rhombohedral Am3I8Na (R-3m) / r2SCAN+rVV10 / number of electrons in occupied 6d states per Am atom: 1.6 / number of electrons in occupied 5f states per Am atom: 6.7 / barycentre of the filled part of the Am 5f band referenced to the Fermi energy: -0.40 eV / number of electrons in occupied 5p states per I atom: 5.3 / barycentre of the filled part of the I 5p band referenced to the Fermi energy: -2.87 eV
monoclinic Lu2O11Ti4 (C2/c) / r²SCAN / elastic tensor component C11: 224 GPa / elastic tensor component C12: 140 GPa / elastic tensor component C13: 120 GPa / elastic tensor component C22: 310 GPa / elastic tensor component C23: 121 GPa / elastic tensor component C33: 245 GPa
CuP2Se (Pbca) / r2SCAN+rVV10 / m*h,∥c: 0.48 m₀ / hole effective mass along a: 0.80 m₀ / mh* along b: 2.4 m₀
rhombohedral GdKPo2 (R-3m) / r2SCAN+rVV10 / electron mass m* in the basal (ab) plane: 0.68 m₀ / electron effective mass me* along the c direction: 1.3 m₀
orthorhombic AlGa3Mg (Cmce) / r²SCAN / magnitude of the Al quadrupole coupling constant: 7.25 MHz / highest Al NQR frequency: 2.17 MHz
monoclinic Bi2NiSr (C2/m) / r2SCAN+rVV10 / 400–700 nm absorption cross section per volume of a sphere in water in the small-particle limit: 28 μm²/μm³ / 700–1350 nm absorption cross section per volume of a sphere in water in the small-particle limit: 4.9 μm²/μm³
tetragonal O4PbZr (I4_1md) / r²SCAN / electron mass m* in the basal (ab) plane: 0.34 m₀ / electron effective mass me* along the c direction: 0.26 m₀
tetragonal Al2AuCoIr2Ti2 (P-4m2) / r²SCAN / average Bader volume of Ti: 9.1 Å^3 / average Bader volume of Co: 14.6 Å^3 / average Bader volume of Ir: 25.1 Å^3 / average Bader volume of Au: 20.9 Å^3 / average Bader volume of Al: 5.9 Å^3